Formula  Symmetry  Case  Functional  Remark  Result
amorphous In-Zn mixed oxide with a molar In-to-Zn ratio of 1:3  -  O atom (bonded to 5 Zn; 2.97 Å from the defect) at an O vacancy (charge +2; the missing O was bonded to 1 In and 2 Zn; nearest metals Zn at 2.2 Å, In at 2.2 Å, Zn at 2.2 Å, Zn at 2.5 Å and Zn at 2.8 Å)  LAK on r²SCAN geometries  such values missed their lab check; a learned potential made the glass  electric quadrupole coupling constant C_Q of the O-17 nucleus -1.76 MHz
Ge(001)-(2×1):H surface, apart from the reacting sites  -  reaction B(C2H5)2* → BH(C2H5)* + C2H4(g) (β-hydride elimination; the group's β H atom goes to the B atom that bore the alkyl) at the two atoms of one dimer (Ge-B(C2H5)2 and Ge-H), 2.56 nm² supercell  ωB97M-V//r²SCAN+rVV10  not checked against measurements; a lower path may exist; no saddle was found  forward activation energy 1.66 eV
(101) surface of α-cristobalite SiO₂ with 4.9 Q³ silanols per nm²  -  reaction O-SiH3* + MeNH2 → O-SiH2(NHMe)* + H2 (co-reactant's ligand exchange; following O-H* + SiH3(NiPr2) → O-SiH3* + HNiPr2; the grafted Si is bonded to one O of the surface), cell area 1.63 nm²  r²SCAN+rVV10  -  ΔZPE‡ relative to the adsorbed pre-reaction complex -0.06 eV; ΔZPE (separated reactants → transition state) 0.02 eV; zero-point correction to the adsorption energy of the unreacted molecule 0.08 eV; vibrational zero-point energy of the separated products relative to the separated reactants -0.18 eV
HCO on CH₂CHCH₂-precovered Ir(111) (2.9 CH₂CHCH₂/nm²)  -  supercell area of 1.03 nm²  r²SCAN+rVV10//rev-vdW-DF2  the same calculation in rev-vdW-DF2 missed its lab check on clean surfaces  formation energy referenced to gas-phase CH₄, H₂O and H₂ 1.23 eV; E_ads − E_ads(clean surface), positive if weaker 0.04 eV
c-In₂O₃  -  Ga-on-In substitution complexed with a N-on-O substitution, charge +2, spin 1/2, on the In site with 6 O at a mean 2.19 Å, about C1 symmetry, nucleus: In with 5 O at 2.10 to 2.17 Å, 3.04 Å from the atom with the most spin  DD-PBE0 on HSE06 geometries  -  NQCC of ¹¹⁵In 327 MHz; spin density integrated over the atom's Voronoi cell 0.010 electrons
a-HfO₂ (6.7 OH/nm²)  -  surface Hf atom (bonded to 6 O, and to Cl of the adsorbate; 3.0 Å below the adsorbate-free surface's top heavy atom) beside intact adsorbed AlMeCl2, surface coverage 0.84 nm⁻²  r²SCAN+rVV10  one small patch, and a learned potential made the glass; partly dissociated, with a bond stretched by over 18%  length of the shortest hafnium–oxygen bond 2.04 angstrom; longest Hf-O bond distance 2.22 angstrom; surface–adsorbate Hf–Cl bond length 2.68 angstrom
SiC  F4̄3m, cubic  pure shear stress on the (001) plane in the [110] direction  r²SCAN  -  smallest silicon–carbon separation at maximum stress between atoms that were neighbours at zero strain 1.78 angstrom; maximum Si–C bond length at peak stress (bonds as defined in the unstrained crystal) 2.20 angstrom
Rh(PF₃)* → Rh* + PF₃* on the Rh(100) surface  -  -  harmonic transition-state theory on optB88-vdW//rev-vdW-DF2  the same calculation in rev-vdW-DF2 missed its lab check on barriers; a ligand is bound by another atom than usual; the saddle is mainly another motion than the bond's breaking  log10 of the rate constant of the forward reaction in s⁻¹ at 200 °C 12.0; log10 of the rate constant of the forward reaction in s⁻¹ at 300 °C 12.0; log10 of the rate constant of the forward reaction in s⁻¹ at 400 °C 12.0
unmodified tantalum (110)  -  ordered monolayer of the sulfonic acid C18H38O3S (R-SO3H → RSO3* + ½ H2, R = octadecyl), molecules packed at 3.72 per nm², 2 to a cell  rev-vdW-DF2  this kind of calculation missed its lab check; such changes were mostly too negative  work function change upon coating -2.74 eV
the gas-phase protolysis W(CH3)4(OH)2 + H2O → W(CH3)3(OH)3 + CH4  -  -  PBE0-D3(BJ)//ωB97X-D3(BJ)  the same calculation in ωB97M-V missed its lab check on transition metals' reaction enthalpies  enthalpy change of the reaction at 298 K -116.0 kJ/mol
ferroelectric orthorhombic (Pca2_1) Hf₀.₅Zr₀.₅O₂(111) sandwiched between short-circuited Pt(111) electrodes  -  6 cation planes thick, ordered alloy, fcc Pt strained to fit the film, abrupt single-domain model, polarization counted from cubic fluorite, with 1 O added for each outermost cation at its top interface, polarized toward the top interface  r²SCAN+rVV10  not checked against measurements; an electrode reconstructed  out-of-plane zero-field polarization of the structure at the film center, relative to cubic fluorite 39.8 μC cm⁻²; D-field in the middle of the film 42.2 μC cm⁻²; perpendicular strain ε_⊥ at the centre of the film, measured from bulk with the same in-plane lattice -0.1 %
an extra Y atom in hydrogenated amorphous silicon carbide (SiC:H) with 42% H  -  charge +1, mean over cells' lowest sites  r²SCAN  the glass is a bond-switching model  net spin moment 0.0 Bohr magnetons
acid hydrolysis of the Si-C bond of SiF₃-C₆H₅ by H₃O⁺ in water (cluster model of an as-deposited or plasma-treated low-k film)  -  associative pathway, 3 additional explicit waters, etchant concentration 1 mol/L  ωB97M-V/SMD//B3LYP-D4  this method missed its lab check; the change with temperature is unreliable; probably too high, as the hydronium must stay beside the bond  Gibbs free energy barrier at 80 °C (largest rise from the reactants or any preceding minimum) 159.9 kJ/mol; log10 of the per-bond transition state theory rate in s⁻¹ at 80 °C in 1 M etchant -10.8; Gibbs free energy barrier at 160 °C (largest rise from the reactants or any preceding minimum) 177.1 kJ/mol; log10 of the per-bond transition state theory rate in s⁻¹ at 160 °C in 1 M etchant -8.4
hydroxylated α-Al₂O₃(0001) surface with 15.3 bridging OH groups per nm²  -  band of the antisymmetric C-H stretch of CH2 bonded to two C (one mode per cell) at the reacting site after the step Ru(chd)(CO)3 → Ru(chd)(CO)2* + CO (chd = 1,3-cyclohexadiene), 1.4 nm² surface cell  PBEsol  not checked against measurements; the product may have lower forms  IR intensity per cell with the field normal to the surface 0.0 km/mol
clean wz-ZnO(101̄0) surface  -  ordered monolayer of the amine C6H7N (R-NH2 → RNH2*, R = phenyl), molecules packed at 3.98 per nm², 2 to a cell  r²SCAN+rVV10 on rev-vdW-DF2 geometries  not checked against measurements  energy of reaction per attached molecule starting from the unfunctionalised substrate and the gas (negative if downhill) -1.69 eV
gas-phase reaction Hf(CH3O)(MeCp)2(CH3) + HOSiH2OSiH2OH → Hf(OSiH2OSiH2OH)(CH3O)(MeCp)(CH3) + MeCpH  -  path: direct proton transfer from the second OH; second reactant: a molecular model of a pair of neighbouring silanols; surface modeled: silica; MeCpH: 1-methylcyclopentadiene  r²SCAN-D4//ωB97X-D3(BJ)  not checked against measurements; part of the path wasn't followed, so the barrier may be higher  TS enthalpy at 298 K relative to separated reactants (singlet pathway, step 1 of 2) 7.2 kJ/mol